Simulation summary

crystal, system, functional, remark, net Rh growth per cycle (400 °C) [atoms/nm²]
"thermal ALD of rhodium films on Rh(100) from Rh(CH2CHCH2)3, with HCOOH as the second reactant", "doses: 10 Pa for 2 s then 100 Pa for 10 s, with 5 s purges", a mean-field microkinetic model on r2SCAN+rVV10//rev-vdW-DF2 (worse than guessing on published processes), "this model missed its lab check; the precursor already loosens a ligand as it lands; the model has no sink for the precursor's carbon, so any that stays limits growth; saturation is unsure, as dense layers rebuild the surface; self-limited growth, with solid C favoured", 0.94